With DFT (r2SCAN), we obtain for LuAuAl (P6̄m2, no. 187) (nonmagnetic calculation) a bulk elastic modulus of 103 GPa.
With r2SCAN+rVV10, we obtain for hexagonal K₃Sb a density of 2.36 g/cc, an energy relative to competing phases of -67 meV/atom and an atomisation energy per atom of 1.94 eV atom⁻¹. Experimentally, it has a density of 2.35 g/cm³ (hexagonal, calculated from crystal structure).
Calculations on CsK₂P (P6₃mc, no. 186) with DFT (r2SCAN) yield a magnetization M of 0.00 Bohr magnetons per atom.
Calculations on Pb₂Fe₃O₆Cl (P1̄, no. 2) with r2SCAN+U (remark: the magnetic order is undecided) yield a magnetization M of 0.42 Bohr magnetons per atom.
Calculations on SrCu₂GeS₄ (Ama2, no. 40) with DFT-PBE yield an E_f of -0.80 eV atom⁻¹.
Calculations on VRh₆GaH₂ (Fm3̄m, no. 225) with DFT (r2SCAN) yield a modulus of rigidity (G) of 133 GPa and a Young's modulus of elasticity of 340 GPa.
With DFT-PBE, we obtain for SiO₂ (P6₃/mmc, no. 194) a calculated band-gap energy of 5.50 eV. In experiments on SiO2 (quartz, P3121), the band gap is 9.0 eV (approximate).
With r2SCAN+U, we obtain for CsV₂F₇ (C2, no. 5) a magnetization M of 0.00 Bohr magnetons per atom.